Crystal	Symmetry	System	Functional	Substitutional energy [eV]
triclinic PbSn2ZnS4	P1	Ga_Zn, 1 in every 4 substituted	PBEsol	0.59